DFT results

When the (10-10) surface plane of Ir2B3 (space group P63/mmc) (5.4 Å thick) is calculated with vdW-DF2, the density of states within about 0.2 eV of the Fermi level is 0.173 states/eV per atom.